{"compound": "Sr2ScSbO6", "space_group": "P21/c", "method": "GW (G0W0 from r2SCAN)", "calculated E_g^dir [eV]": 6.56, "quasiparticle residue at the top of the valence band": 0.78, "Z(CBM)": 0.83, "calculated E_g^SOC [eV]": 6.57, "calculated lowest direct energy gap with spin–orbit effects [eV]": 6.57}
{"compound": "Y2ZnNiO6", "space_group": "R-3", "method": "r2SCAN+U shifted to the HSE06 gap", "threshold energy for direct absorption of 1 per micrometer [eV]": 2.95, "calculated offset of the absorption onset above the band gap [eV]": 0.39, "threshold energy for direct absorption of 10 per micrometer [eV]": 3.07, "direct optical absorption coefficient α at λ = 589 nm [per μm]": 0.00, "theoretical maximum power conversion efficiency of a 0.5 μm thick solar cell from direct absorption [%]": 4.3}
{"compound": "SrIr2PdGa4", "space_group": "R-3m", "method": "DFT (r2SCAN)", "R(450 nm) [%]": 46, "R(550 nm) [%]": 57, "R(633 nm) [%]": 62, "R(650 nm) [%]": 63}
{"compound": "NiGaTeO6", "space_group": "P-31c, #163", "method": "r2SCAN+U", "pressure derivative of the band gap [meV/GPa]": -21.1, "calculated ∂E_g/∂(ln V) [eV]": 3.00, "calculated slope of the minimum direct gap vs. ln(V/V_0) [eV]": 3.10, "d ln M/d ln V": 0.25, "modulus of hydrostatic compression [GPa]": 142}
{"compound": "KCuFe2Cl8", "space_group": "P-3, #147", "method": "r2SCAN+U+rVV10", "average volume per atom [Å3/atom]": 24.2}
{"compound": "NaUI4", "space_group": "C2/m, #12", "method": "r2SCAN+rVV10", "average QTAIM atomic volume of Na [Å^3]": 10.0, "average QTAIM atomic volume of U [Å^3]": 24.0, "average QTAIM atomic volume of I [Å^3]": 52.8}
{"compound": "Ru2TiAl", "space_group": "P4/mmm, #123", "method": "DFT (r2SCAN)", "zz component of the Ru electric-field-gradient tensor in its principal axis system [×10²¹ V/m²]": -2.21, "ruthenium electric field gradient (EFG) asymmetry parameter": 0.00, "size of the Ru NMR quadrupolar coupling C_Q [MHz]": 24.5, "highest Ru NQR frequency [MHz]": 7.36, "zz component of the Ti electric-field-gradient tensor in its principal axis system [×10²¹ V/m²]": 0.23, "titanium electric field gradient (EFG) asymmetry parameter": 0.00}
{"compound": "LaRh2Ga9", "space_group": "P6/mmm, #191", "method": "DFT (r2SCAN)", "ħω_p (intraband, unscreened) [eV]": 2.61, "lowest of the three principal unscreened plasma energies [eV]": 2.52, "energy of the lowest plasmon mode [eV]": 14.49, "−ε_1/ε_2 at 633 nm": 0.09, "solar-weighted absorptance of an optically thick sample [%]": 38, "visible light transmittance of a 10 nm film [%]": 12}